compound & symmetry & functional & perceptual lightness L* & CIELAB a* & CIELAB b* & C* value in CIELAB color space \\
\hline
MgSc$_{2}$Zr$_{3}$N$_{6}$ & C2/m & r2SCAN & 34 & 36 & -26 & 44 \\
Ca2Ir2In3Al & Cm & r2SCAN & 76 & 1 & 3 & 3 \\
HfNbGe & Pnma & r2SCAN & 76 & 0.00 & 3 & 3 \\
MoPt$_{9}$Cu$_{2}$ & P4/mmm & r2SCAN & 87 & 2 & 2 & 3 \\
YNi4Zn8 & I4/mmm & r2SCAN & 80 & -1 & 1 & 2 \\
Ti$_{3}$Ga$_{2}$Al$_{3}$ & Pmmm & r2SCAN & 77 & 0.00 & 3 & 3 \\
Sr$_{2}$Ag$_{2}$Sn$_{3}$ & C2/m & r2SCAN & 80 & 1 & 4 & 4 \\
V$_{2}$Co$_{9}$Ni & P4/mmm & r2SCAN & 84 & 3 & -1 & 3 \\